gas-phase reaction Ge(NMe2)2(OH)2 → Ge(NMe2)2(OH) + OH by a collision-limit estimate on CCSD(T)//PBE0-D3(BJ) (remark: not checked against measurements) => log10(k∞,max/s⁻¹) at 200 °C -30.0, log10(k∞,max/s⁻¹) at 300 °C -21.5, log10(k∞,max/s⁻¹) at 400 °C -15.6
gas-phase reaction InH2(OEt) → InH2 + OEt by a collision-limit estimate on ωB97M-V//PBE0-D3(BJ) (remark: not checked against measurements) => log10(k∞,max/s⁻¹) at 200 °C -17.4, log10(k∞,max/s⁻¹) at 300 °C -11.1, log10(k∞,max/s⁻¹) at 400 °C -6.8
the gas-phase reaction InMe2(dmp) → InMe(dmp) + Me, dmp: 3-dimethylaminopropyl by a collision-limit estimate on PBE0-D3(BJ) (remark: not checked against measurements) => log10(k∞,max/s⁻¹) at 200 °C -11.2, log10(k∞,max/s⁻¹) at 300 °C -6.0, log10(k∞,max/s⁻¹) at 400 °C -2.4
gas-phase reaction BCl2(Me-amd) → BCl(Me-amd) + Cl, Me-amd: N,N'-dimethylacetamidinato by a collision-limit estimate on CCSD(T)//PBE0-D3(BJ) (remark: not checked against measurements) => log10(k∞,max/s⁻¹) at 200 °C -30.2, log10(k∞,max/s⁻¹) at 300 °C -21.9, log10(k∞,max/s⁻¹) at 400 °C -16.0
gas-phase reaction SiH3F → SiH2F + H by a collision-limit estimate on r2SCAN-D4//PBE0-D3(BJ) (remark: not checked against measurements) => log10(k∞,max/s⁻¹) at 200 °C -24.1, log10(k∞,max/s⁻¹) at 300 °C -16.8, log10(k∞,max/s⁻¹) at 400 °C -11.8
the gas-phase reaction Mg(iPr)Cl → MgCl + iPr by a collision-limit estimate on r2SCAN-D4//PBE0-D3(BJ) (remark: not checked against measurements) => log10(k∞,max/s⁻¹) at 200 °C -1.6, log10(k∞,max/s⁻¹) at 300 °C 1.9, log10(k∞,max/s⁻¹) at 400 °C 4.3
the gas-phase reaction [BHMe2]2 → 2 BHMe2 by a collision-limit estimate on ωB97M-V//PBE0-D3(BJ) (remark: not checked against measurements) => log10(k∞,max/s⁻¹) at 200 °C 9.7, log10(k∞,max/s⁻¹) at 300 °C 11.5, log10(k∞,max/s⁻¹) at 400 °C 12.7
the gas-phase reaction InMe2(NEtMe) → InMe2 + NEtMe by a collision-limit estimate on ωB97M-V//PBE0-D3(BJ) (remark: not checked against measurements) => log10(k∞,max/s⁻¹) at 200 °C -9.2, log10(k∞,max/s⁻¹) at 300 °C -4.2, log10(k∞,max/s⁻¹) at 400 °C -0.6
gas-phase reaction Fe(iPr-fmd)3 → Fe(iPr-fmd)2 + iPr-fmd, iPr-fmd: N,N'-diisopropylformamidinato by a collision-limit estimate on ωB97M-V//PBE0-D3(BJ) (remark: not checked against measurements; a ground state's spin is unsure) => log10(k∞,max/s⁻¹) at 200 °C 2.3, log10(k∞,max/s⁻¹) at 300 °C 5.8, log10(k∞,max/s⁻¹) at 400 °C 8.2
gas-phase reaction BH2(NEtMe) → BH(NEtMe) + H by a collision-limit estimate on CCSD(T)//PBE0-D3(BJ) (remark: not checked against measurements) => log10(k∞,max/s⁻¹) at 200 °C -32.1, log10(k∞,max/s⁻¹) at 300 °C -23.5, log10(k∞,max/s⁻¹) at 400 °C -17.5
the gas-phase reaction TiF4(py) → TiF4 + pyridine, py: pyridine by a collision-limit estimate on ωB97M(2)//PBE0-D3(BJ) (remark: not checked against measurements) => log10(k∞,max/s⁻¹) at 200 °C 8.3, log10(k∞,max/s⁻¹) at 300 °C 9.9, log10(k∞,max/s⁻¹) at 400 °C 11.0
gas-phase reaction SnCpMe3 → SnMe3 + Cp by a collision-limit estimate on r2SCAN-D4//PBE0-D3(BJ) (remark: not checked against measurements) => log10(k∞,max/s⁻¹) at 200 °C -5.3, log10(k∞,max/s⁻¹) at 300 °C -1.1, log10(k∞,max/s⁻¹) at 400 °C 1.9
gas-phase reaction YCp3(PH3) → YCp3 + PH3 by a collision-limit estimate on PBE0-D3(BJ) (remark: not checked against measurements) => log10(k∞,max/s⁻¹) at 200 °C 11.7, log10(k∞,max/s⁻¹) at 300 °C 12.6
gas-phase reaction LaH3 → LaH2 + H by a collision-limit estimate on ωB97M-V//PBE0-D3(BJ) (remark: not checked against measurements) => log10(k∞,max/s⁻¹) at 200 °C -16.6, log10(k∞,max/s⁻¹) at 300 °C -10.9, log10(k∞,max/s⁻¹) at 400 °C -6.9
the gas-phase reaction [Mg(NCO)2]2 → 2 Mg(NCO)2 by a collision-limit estimate on PBE0-D3(BJ) (remark: not checked against measurements) => log10(k∞,max/s⁻¹) at 200 °C -5.2, log10(k∞,max/s⁻¹) at 300 °C -1.3, log10(k∞,max/s⁻¹) at 400 °C 1.5
gas-phase reaction [Y(vinyl)3]2 → 2 Y(vinyl)3 by a collision-limit estimate on r2SCAN-D4//PBE0-D3(BJ) (remark: not checked against measurements) => log10(k∞,max/s⁻¹) at 200 °C -1.7, log10(k∞,max/s⁻¹) at 300 °C 2.0, log10(k∞,max/s⁻¹) at 400 °C 4.7
gas-phase reaction MgCp(OEt) → MgCp + OEt by a collision-limit estimate on ωB97M-V//PBE0-D3(BJ) (remark: not checked against measurements) => log10(k∞,max/s⁻¹) at 200 °C -25.6, log10(k∞,max/s⁻¹) at 300 °C -17.9, log10(k∞,max/s⁻¹) at 400 °C -12.5
the gas-phase reaction [LaMe3]2 → 2 LaMe3 by a collision-limit estimate on r2SCAN-D4//PBE0-D3(BJ) (remark: not checked against measurements) => log10(k∞,max/s⁻¹) at 200 °C -5.4, log10(k∞,max/s⁻¹) at 300 °C -1.2, log10(k∞,max/s⁻¹) at 400 °C 1.7
gas-phase reaction [InH2(NEtMe)]2 → 2 InH2(NEtMe) by a collision-limit estimate on ωB97M(2)//PBE0-D3(BJ) (remark: not checked against measurements) => log10(k∞,max/s⁻¹) at 200 °C -2.8, log10(k∞,max/s⁻¹) at 300 °C 1.2, log10(k∞,max/s⁻¹) at 400 °C 3.9
gas-phase reaction Ti(NMe2)3(hmds) → Ti(NMe2)3 + hmds, hmds: bis(trimethylsilyl)amido by a collision-limit estimate on ωB97M(2)//PBE0-D3(BJ) (remark: not checked against measurements) => log10(k∞,max/s⁻¹) at 200 °C -25.2, log10(k∞,max/s⁻¹) at 300 °C -17.1, log10(k∞,max/s⁻¹) at 400 °C -11.3
gas-phase reaction [V(SH)4]2 → 2 V(SH)4 by a collision-limit estimate on ωB97M-V//PBE0-D3(BJ) (remark: not checked against measurements; a ground state's spin is unsure; at the collision or kT/h limit) => log10(k∞,max/s⁻¹) at 300 °C 13.1, log10(k∞,max/s⁻¹) at 400 °C 13.1
gas-phase reaction MoO2(acac)2 → MoO(acac)2 + O, acac: acetylacetonato by a collision-limit estimate on ωB97M(2)//PBE0-D3(BJ) (remark: not checked against measurements; a ground state's spin is unsure) => log10(k∞,max/s⁻¹) at 200 °C -41.1, log10(k∞,max/s⁻¹) at 300 °C -31.0, log10(k∞,max/s⁻¹) at 400 °C -23.8
the gas-phase reaction Ni(dmamp)2 → Ni(dmamp) + dmamp, dmamp: 1-dimethylamino-2-methyl-2-propoxo by a collision-limit estimate on r2SCAN-D4//PBE0-D3(BJ) (remark: not checked against measurements; a ground state's spin is unsure; the program warned about an electronic state) => log10(k∞,max/s⁻¹) at 200 °C -24.8, log10(k∞,max/s⁻¹) at 300 °C -16.5, log10(k∞,max/s⁻¹) at 400 °C -10.6
gas-phase reaction AlMe2(CH2Ph) → AlMe2 + CH2Ph by a collision-limit estimate on CCSD(T)//PBE0-D3(BJ) (remark: not checked against measurements) => log10(k∞,max/s⁻¹) at 200 °C -13.7, log10(k∞,max/s⁻¹) at 300 °C -7.9, log10(k∞,max/s⁻¹) at 400 °C -3.9
gas-phase reaction InMe2Et → InMe2 + Et by a collision-limit estimate on ωB97M-V//PBE0-D3(BJ) (remark: not checked against measurements) => log10(k∞,max/s⁻¹) at 200 °C -8.3, log10(k∞,max/s⁻¹) at 300 °C -3.6, log10(k∞,max/s⁻¹) at 400 °C -0.2
gas-phase reaction TaCl(NH2)4 → Ta(NH2)4 + Cl by a collision-limit estimate on CCSD(T)//PBE0-D3(BJ) (remark: not checked against measurements) => log10(k∞,max/s⁻¹) at 200 °C -30.5, log10(k∞,max/s⁻¹) at 300 °C -22.2, log10(k∞,max/s⁻¹) at 400 °C -16.4
gas-phase reaction Mo(OtBu)5 → Mo(OtBu)4 + OtBu by a collision-limit estimate on ωB97M(2)//PBE0-D3(BJ) (remark: not checked against measurements; a ground state's spin is unsure) => log10(k∞,max/s⁻¹) at 200 °C -9.5, log10(k∞,max/s⁻¹) at 300 °C -4.3, log10(k∞,max/s⁻¹) at 400 °C -0.6
gas-phase reaction LaCp3(thf) → LaCp3 + THF, thf: tetrahydrofuran by a collision-limit estimate on r2SCAN-D4//PBE0-D3(BJ) (remark: not checked against measurements) => log10(k∞,max/s⁻¹) at 200 °C 10.6, log10(k∞,max/s⁻¹) at 300 °C 12.0, log10(k∞,max/s⁻¹) at 400 °C 12.9
gas-phase reaction Sc(hfac)3 → Sc(hfac)2 + hfac, hfac: hexafluoroacetylacetonato by a collision-limit estimate on ωB97M(2)//PBE0-D3(BJ) (remark: not checked against measurements; the functionals disagree widely) => log10(k∞,max/s⁻¹) at 200 °C -31.9, log10(k∞,max/s⁻¹) at 300 °C -22.6, log10(k∞,max/s⁻¹) at 400 °C -16.0
gas-phase reaction SeHCl → SeCl + H by a collision-limit estimate on ωB97M-V//PBE0-D3(BJ) (remark: not checked against measurements) => log10(k∞,max/s⁻¹) at 200 °C -16.9, log10(k∞,max/s⁻¹) at 300 °C -11.2, log10(k∞,max/s⁻¹) at 400 °C -7.2
gas-phase reaction P(vinyl)3 → P(vinyl)2 + vinyl by a collision-limit estimate on r2SCAN-D4//PBE0-D3(BJ) (remark: not checked against measurements) => log10(k∞,max/s⁻¹) at 200 °C -10.8, log10(k∞,max/s⁻¹) at 300 °C -5.6, log10(k∞,max/s⁻¹) at 400 °C -1.9
the gas-phase reaction PMe2(OEt) → PMe2 + OEt by a collision-limit estimate on PBE0-D3(BJ) (remark: not checked against measurements) => log10(k∞,max/s⁻¹) at 200 °C -16.5, log10(k∞,max/s⁻¹) at 300 °C -10.1, log10(k∞,max/s⁻¹) at 400 °C -5.7